First-principles data

At the DFT (r2SCAN) level, AgAlLaY (P4mm, tetragonal) (remark: metallic, and in good metals electrons carry most of the heat) shows a B/G ratio of 2.13, a v_l of 4.03 km/s, a transverse acoustic velocity of 2.17 km/s, a v_m of 2.42 km/s, a θ_Debye of 244 K and an amorphous limit of the lattice thermal conductivity of 0.54 W/m·K.
According to r²SCAN+rVV10, Ca2La3Bi3 (P63/mcm) has an absolute value of eQV_zz/h at the lanthanum nucleus of 27.6 MHz, a position of the highest-frequency peak in the lanthanum NQR spectrum of 5.80 MHz, a Bi-site V_zz of -21.0 ×10²¹ V/m², a (V_xx − V_yy)/V_zz at the Bi site of 0.79, an absolute value of eQV_zz/h at the bismuth nucleus of 214 MHz and a position of the highest-frequency peak in the bismuth NQR spectrum of 33.8 MHz.
At the r²SCAN+U level, orthorhombic CrO4V (Cmcm, orthorhombic) shows a B/G ratio of 1.72, a v_l of 6.93 km/s, a transverse acoustic velocity of 3.97 km/s, a v_m of 4.41 km/s, a θ_Debye of 581 K and an amorphous limit of the lattice thermal conductivity of 1.6 W/m·K.
According to GW (G0W0@HSE06), Ca2Sb (I4/mmm, tetragonal) has a calculated direct band gap of 0.96 eV, a spectral weight of the quasiparticle peak at the VBM of 0.74 and a QP renormalization factor Z_CBM of 0.74.
According to DFT (r2SCAN), Np(P2S6)2 (I41/a) has a magnitude of the spin contribution to the neptunium magnetic moment in the presence of SOC of 2.82 μ_B and a total spin moment M_spin with spin–orbit coupling (SOC) of 2.85 μB per formula unit.
According to DFT (r2SCAN), Cr2GaSe8V2 (Imm2, orthorhombic) has a normalized volume derivative of the magnetic moment, (V/M)(dM/dV) of 0.38 and a bulk modulus −V(∂P/∂V) of 59.2 GPa.
According to DFT (r2SCAN), Co5Hf6Ru (Immm, orthorhombic) has a μ_0M of 0.30 T and a spin polarization of the density of states at the Fermi level of 65 %.
At the DFT (r2SCAN) level, the 121Sb Mössbauer effect in Bi3Cu2O14Sb3 (C2/m, monoclinic) shows a site-averaged isomer shift δ_IS (rel. to InSb) of 8.05 mm/s.
According to r²SCAN+U, Ce2W3O12 (C2/c) has a magnitude of the spin contribution to the cerium magnetic moment in the presence of SOC of 0.93 μ_B and a total spin moment M_spin with spin–orbit coupling (SOC) of 1.98 μB per formula unit.
According to r²SCAN+rVV10, CdF2·2H2O (C2/m, monoclinic) has an E(VB) − E(VB−1) of 0.44 eV.
According to DFT (r2SCAN), Ag4Ca2Ga3Zn (P-4m2, tetragonal) has an unscreened plasma frequency of 6.10 eV, a square root of the mean-square Fermi velocity of 7.58 ×10⁵ m/s, a ρ·λ of 10.7 ×10⁻¹⁶ Ω m², an ω_p,min of 5.44 eV, a max. plasma freq. of 6.40 eV and a product of resistivity and electron mean free path along the most favourable axis of 9.43 ×10⁻¹⁶ Ω m².
At the DFT (r2SCAN) level, La2Fe2Al (P4/mbm) shows a mean atoms-in-molecules (AIM) basin volume for La of 23.6 Å³, a mean atoms-in-molecules (AIM) basin volume for Fe of 20.4 Å³ and a mean atoms-in-molecules (AIM) basin volume for Al of 24.1 Å³.
At the DFT (r2SCAN) level, CoCuLa2Mg4 (Amm2, orthorhombic) shows a Fermi-level DOS projected onto La 5d orbitals (per eV per La atom) of 0.82, a Fermi-level DOS projected onto La 4f orbitals (per eV per La atom) of 0.086, a Fermi-level DOS projected onto Co 3d orbitals (per eV per Co atom) of 0.65 and a Fermi-level DOS projected onto Cu 3d orbitals (per eV per Cu atom) of 0.051.
At the DFT (r2SCAN) level, Cs2F6La (P-62m, hexagonal) shows an average volume per atom of 20 A^3/atom.
According to DFT (r2SCAN), CCr2Pd2 (R-3m, rhombohedral) has a number of electrons in occupied 3d states per Cr atom of 5.0, a centroid of the occupied Cr 3d PDOS (E_F = 0) of -2.68 eV, a number of electrons in occupied 4d states per Pd atom of 9.3, a centroid of the occupied Pd 4d PDOS (E_F = 0) of -2.83 eV, a number of electrons in occupied 2p states per C atom of 3.3 and a centroid of the occupied C 2p PDOS (E_F = 0) of -4.97 eV.
At the DFT (r2SCAN) level, Dy3Ge3Ru2 (Cmcm, orthorhombic) shows an unscreened plasma frequency of 2.17 eV, a square root of the mean-square Fermi velocity of 2.98 ×10⁵ m/s, a ρ·λ of 33.5 ×10⁻¹⁶ Ω m², an ω_p,min of 1.79 eV, a max. plasma freq. of 2.74 eV and a product of resistivity and electron mean free path along the most favourable axis of 22.6 ×10⁻¹⁶ Ω m².
According to r²SCAN+rVV10 shifted to the HSE06 gap, AgAuC4F12O12S4 (C2/c, monoclinic) has a refractive index (589 nm, 19° from c) of 1.57, a refractive index at 589 nm in a direction 31° from the a axis of 1.71 and an index of refraction for b-polarized light (589 nm) of 1.72.
At the DFT (r2SCAN) level, PtV (Pmma, orthorhombic) shows a D(E_F) of 0.65 per eV per atom.
According to DFT (r2SCAN), Ba2NdBiO6 (C2/m) has a number of electrons in occupied 5p states per Ba atom of 5.9, an occupied Ba 5p band center relative to the valence band maximum of -10.55 eV, a number of electrons in occupied 5d states per Nd atom of 1.4, an occupied Nd 5d band center relative to the valence band maximum of -1.98 eV, a number of electrons in occupied 6s states per Bi atom of 1.0 and an occupied Bi 6s band center relative to the valence band maximum of -7.95 eV.
At the r²SCAN + SOC level, C14H32I4P2Se2 (P-1) shows a SOC-induced valence-band spin splitting of 0.00 meV, a valence-band spin-splitting constant of 0.00 eV Å, a conduction-band spin splitting of 0.00 meV and a CB spin-splitting coefficient α of 0.00 eV Å.
According to r²SCAN+rVV10, K2LiNp3S8 (P1, triclinic) has a formation energy per atom of -1.6 eV atom⁻¹.
At the hybrid DFT (HSE06) level, Ba2C2Ni (P-3m1, trigonal) shows a calculated bandgap energy of 0.0 eV.
At the hybrid DFT (HSE06) level, MgMnO6SiZn (Cmce, orthorhombic) shows a calculated direct band gap of 3.20 eV.
At the DFT (r2SCAN) level, AgGe3Pt4Y2 (P-4m2, tetragonal) shows a Pt–Ge nearest-neighbor distance of 2.37 Å, a Pt–Ag nearest-neighbor distance of 2.70 Å and an Y–Pt nearest-neighbor distance of 3.06 Å.